{"compound": "TaFeGe", "space_group": "P63mc", "system": "(11-20) surface, 4.1 Å film", "method": "HSEsol", "E_vac − EF [eV]": 4.29}
{"compound": "NaPoSe2", "space_group": "#141", "system": "(1 0 1) surface, 16.0 Å thin film", "method": "EV93", "E_vac − EF [eV]": 3.69}
{"compound": "B2CNiRhY", "space_group": "#119", "system": "(1 0 0) surface, 3.6 Å thin film", "method": "DFT (PBEsol)", "E_vac − EF [eV]": 4.17}
{"compound": "In6Mg5Sr", "space_group": "#65", "system": "(0 1 0) surface, 14.2 Å thin film", "method": "DFT (r2SCAN)", "E_vac − EF [eV]": 3.83}
{"compound": "RhAu4", "space_group": "I4/m", "system": "(101) surface, 10.2 Å film", "method": "DFT (PBEsol)", "E_vac − EF [eV]": 5.39}
{"compound": "Cu3HfTi", "space_group": "#129", "system": "(1 0 0) surface, 9.5 Å thin film", "method": "DFT (r2SCAN)", "E_vac − EF [eV]": 3.87}
{"compound": "AgScZn2", "space_group": "#216", "system": "(1 1 0) surface, 9.0 Å thin film", "method": "DFT (r2SCAN)", "E_vac − EF [eV]": 4.14}
{"compound": "AlPRu2", "space_group": "#63", "system": "(1 0 0) surface, 6.1 Å thin film", "method": "DFT (PBEsol)", "E_vac − EF [eV]": 4.51}